First-principles data

| Compound | Space group | Theory | Reflectance trough wavelength [nm] | Reflectivity at the bottom of the spectral dip [%] |
|---|---|---|---|---|
| Y₂ScCBi | P4/mmm, #123 | r²SCAN | 520 | 31 |